DFT results

| Crystal | Space group | System | Method | Remark | Effective mass of electrons [m0] |
|---|---|---|---|---|---|
| lithium niobium oxide LiNbO3 | C2/m, monoclinic | - | GGA-PBE | doubtful | 1.44 |
| Ba4Zr2SnPbO12 | I4/mmm, tetragonal | - | GGA-PBEsol | - | 0.27 |
| Hf4S3Se5 | Cm, monoclinic | 2D slab, 2 monolayers | PBE+D3(BJ) | doubtful | 0.36 |
| gallium aluminum arsenide GaAl4As5 | I-4, tetragonal | - | r²SCAN | doubtful | 0.33 |
| BiSbI6 | R3, rhombohedral | 2D slab, 3 monolayers | PBE+D3(BJ) | doubtful: the result may have an error that comes from the set-up or the analysis | 0.37 |
| MgSiO3 | C2/m, monoclinic | - | PBE+D3(BJ) | - | 0.38 |
| lanthanum yttrium aluminum oxide La3YAl4O12 | Im-3m, cubic | - | r²SCAN | - | 0.54 |
| Bi2InSbS2Te4 | Pm, monoclinic | - | LDA | doubtful: the gap is so narrow that the bands may be inverted | 0.12 |
| tantalum niobium vanadium oxide Ta2NbVO10 | Pm, monoclinic | - | GGA-PBE | doubtful | 1.93 |
| SbI3Cl5F3 | P1, triclinic | - | PBE+D3(BJ) | - | 1.71 |
| potassium niobium selenide K3NbSe4 | R3c, rhombohedral | - | r²SCAN | - | 1.10 |
| Ta3NbN4O4 | Cm | - | GGA-PBE | doubtful | 1.45 |
| β-GaS | P63/mmc, hexagonal | 2D slab, layer count 1 | r2SCAN+D3(BJ) | - | 0.56 |
| Zn4SnGeSi2N8 | P1 | - | GGA-PBE | - | 0.22 |
| W2S3Se | Cm, monoclinic | 2D slab, 2 monolayers | PBE+D3(BJ) | doubtful | 0.49 |
| ZnCdIn2Al2O8 | Imm2, orthorhombic | - | GGA-PBE | - | 0.23 |